Calculated properties

Sr2MgSb2 in Cmc2_1
functional: DFT (PBEsol)
volume per atom: 33.0 Å³ per atom

SrPdSi3 in I4mm
functional: DFT (PBEsol)
remark: without LO-TO splitting
highest Γ-point phonon frequency: 349 cm-1

NbTi2Si2C5 in P3m1, Nb(i)^0, 30-atom supercell, referenced to the pure elements
functional: DFT (r2SCAN)
remark: doubtful: the cells may differ in a second way, such as a distortion that only some of them made, so their differences needn't come from the stated change
E_f: -0.52 eV

SrMg3Ag2 in P6/mmm, V(Ag)^0, 36-atom host supercell
functional: DFT (r2SCAN)
DOS within ~0.4 eV of EF: 0.505 states/eV per atom

CeNbO4 in C2/c, (010) surface, 16.8 Å film
functional: DFT (PBEsol)
net spin moment: 0.17 μB per atom

ordered Hf0.75Zr0.25S0.5Se1.5, 2D slab
functional: DFT (LDA)
electron affinity (EA): 5.34 eV

V4Ni3 in P6/mmm
functional: HISS+SOC
calculated energy band gap: 0.00 eV

rock-salt UN
functional: MS-B86bl
net spin moment: 0.58 μB per atom

HfSnO4 in P2/c, (001) surface, 10.5 Å film
functional: r2SCAN+D3(BJ)
calculated energy band gap: 3.02 eV

VPt4Pd2 in C2/m
functional: DFT (PBEsol)
heat of formation: -0.27 eV atom⁻¹

ordered IrAsTe0.25Se0.75 in R3
functional: DFT (r2SCAN)
hole effective mass (harmonic mean over directions): 0.493 m_0
median optical excitation energy: 3.939 eV
ΔE_mix vs. P213 IrAsTe and P213 IrAsSe: 21.13 meV per atom

Fe2Co5Pt in R3m
functional: DFT (PBEsol)
heat of formation: 0.08 eV atom⁻¹

Ni5Cu4 in I4/mmm
functional: DFT (r2SCAN)
DOS within ~0.4 eV of EF: 1.340 states/eV per atom

Cr2TiO4 in Fddd, O(i)^0, 28-atom host supercell
functional: DFT (LDA)
total magnetic moment per cell: 0.000 Bohr magnetons
highest spin magnetic moment among all atomic sites: 3.652 Bohr magnetons

Cs2PbF2Cl2 in I4/mmm, (100) slab, 4.9 Å thick layer
functional: hybrid DFT (HSE06)
mean nearest-neighbour (NN) spacing: 2.673 Å
distance between the top and bottom atomic planes of the slab: 2.964 Å
minimum interatomic distance: 2.183 Å

MgIn2Ga2 in P4/mbm, (100) slab, 10.8 Å thick layer
functional: hybrid DFT (HSE06)
DOS within ~0.2 eV of EF: 0.352 states/eV per atom

MgCdZnSe3 in P3m1
functional: PET-OMAD-S (machine-learned potential)
lowest optical-branch frequency at the BZ center (negative for an imaginary mode): 36.74 cm-1

HfPtPd2 in I4/mmm, (100) slab, 4.0 Å thick layer
functional: BEEF-vdW
work function: 4.67 eV

InAl2PSb2 in P3m1, (11-20) slab, 10.7 Å thick layer
functional: MS-B86bl
electron affinity (EA): 4.04 eV

Rb4AuI2Cl in P2/m, F(Cl), 1 in every 4 substituted
functional: SevenNet-l3i5+D3(BJ) (machine-learned potential)
substitution energy: -0.93 eV

Ba4SbTe2Cl in I4/mmm, (100) slab, 3.4 Å thick layer
functional: DFT (r2SCAN)
surface formation energy: 0.36 J/m^2

YCoC in P4_2/mmc, O(C), 1 in every 8 substituted
functional: DFT (r2SCAN)
remark: doubtful
total magnetic moment per cell: 8.727 Bohr magnetons

KGeVCl6 in P312, Cl(i)^0, 27-atom host supercell
functional: PBEsol+SOC
total magnetic moment per cell: 4.999 Bohr magnetons
highest spin magnetic moment among all atomic sites: 1.692 Bohr magnetons
largest magnitude of the atomic orbital moment μL: 0.074 Bohr magnetons

KNa2LaCl6 in R3, Mg(Na) (site 1 of 2), 1 in every 6 substituted
functional: PBE0
calculated largest energy gap near the Fermi level: 5.573 eV
calculated energy gap between occupied and unoccupied states: 1.619 eV
total magnetic moment per cell: 1 Bohr magnetons
highest spin magnetic moment among all atomic sites: 0.431 Bohr magnetons